Computed values

Zr4MoN5 (R-3m) was studied in PBEsol, where its ΔE<sub>f</sub> equals -1.63 eV/atom.
Within HSE06+D3, C<sub>7</sub>H<sub>5</sub>BrO<sub>2</sub> (P2<sub>1</sub>, No. 4) is found to have an average volume per atom of 11.3 A^3/atom.